Task: estimate the r2SCAN+U+rVV10 result for ZnMn2MoO6 (space group R3).
Answer: largest local moment 4.12 μ_B, magnetisation μ0M 0.00 T and ferromagnetic stabilization energy relative to the lowest competing magnetic order -17 meV per magnetic atom

Q: What does r2SCAN+rVV10 give for CsRb2TlAt4 (space group Pmm2)?
A: The net magnetization is 0.00 μ_B/atom.

Q: What does DFT-PBEsol give for K3BaNb2Mo2O12 (space group Fdd2)?
A: The crystal density is 5.46 g/cm^3, the energy relative to competing phases is -1 meV atom⁻¹ and the density of states at the Fermi level is 0.24 per eV per atom.

Task: estimate the r2SCAN+U+rVV10 result for MnGeTeO6 (space group P312).
Answer: largest local moment 4.32 μ_B, magnetisation μ0M 0.00 T and ferromagnetic stabilization energy relative to the lowest competing magnetic order -11 meV per magnetic atom

Q: What does r2SCAN+rVV10 give for Ni2GaAlS5 (space group P63mc)?
A: The calculated direct gap Eg^dir is 1.47 eV.

Task: estimate the r2SCAN+rVV10 result for MgCo2P2 (space group I4/mmm) (remark: the magnetic order is undecided).
Answer: net magnetization 0.00 μ_B/atom

Q: What does r2SCAN+rVV10 give for Ca2SnS4 (space group P2/m)?
A: The calculated direct gap Eg^dir is 0.82 eV.

Q: What does DFT-r2SCAN give for Tc4Os3Al (space group P4/mmm)?
A: The mean atomic volume is 14.1 Å³/atom.

Task: estimate the r2SCAN+rVV10 result for Mn2GeSe5 (space group P3m1).
Answer: crystal density 5.60 g/cm^3, energy relative to competing phases 39 meV atom⁻¹, cohesive energy 3.63 eV per atom and density of states at the Fermi level 0.40 per eV per atom

Task: estimate the DFT-r2SCAN result for the Hf4Ta2C3N2 (01-18) surface (space group R-3m).
Answer: WF 2.99 eV

Task: estimate the r2SCAN+U+rVV10 result for FeTaO4 (iron orthotantalate) (space group P2/c).
Answer: E_f -2.52 eV per atom

Task: estimate the DFT-HSE06 result for ScMo2Co3Ge3 (space group Imm2).
Answer: calculated direct gap Eg^dir 1.55 eV

Q: What does DFT-r2SCAN give for Ag3ScO3 (space group P-1)?
A: The mean atomic volume is 14.1 Å³/atom.

Task: estimate the DFT-HSE06 result for BaPdAl2O5 (space group C2).
Answer: net magnetization 0.00 μ_B/atom

Task: estimate the DFT-r2SCAN result for Ta20Os7Au3 (space group Amm2).
Answer: E_f -0.28 eV per atom

Q: What does DFT-r2SCAN give for Al4Ge3 (space group P-4)?
A: The mean atomic volume is 19.1 Å³/atom.

Task: estimate the r2SCAN+rVV10 result for AlSiSe (space group R-3m).
Answer: net magnetization 0.00 μ_B/atom

Task: estimate the DFT-r2SCAN result for La5CoGa2 (space group Pbam).
Answer: crystal density 6.40 g/cm^3, energy relative to competing phases 25 meV atom⁻¹, cohesive energy 4.13 eV per atom and density of states at the Fermi level 0.81 per eV per atom

Task: estimate the r2SCAN+rVV10 result for KInSn4S10 (space group C2/m) (orbitals: In K S Sn).
Answer: monolayer ionization potential 7.09 eV, vacuum level difference across the freestanding monolayer 0.00 eV, calculated band gap shift of the free-standing single layer relative to the bulk 0.09 eV, net magnetic moment per unit area of a freestanding monolayer 0 μB per nm² and exfoliation energy per unit area 16.3 meV/Å²

Task: estimate the DFT-r2SCAN result for Fe3B2 (space group P4/mbm).
Answer: net magnetization 1.44 μ_B/atom

Task: estimate the DFT-r2SCAN result for Sr4CuO5 (space group Pmmn).
Answer: mean atomic volume 15.6 Å³/atom

Task: estimate the r2SCAN+rVV10 result for ZrMo2O7 (space group P21).
Answer: E_f -2.59 eV per atom

Q: What does DFT-r2SCAN give for MgHfMn2 (space group Cm)?
A: The mean atomic volume is 17.9 Å³/atom.

Task: estimate the DFT-r2SCAN result for BaZn3O4 (space group Pnma).
Answer: E_f -1.89 eV per atom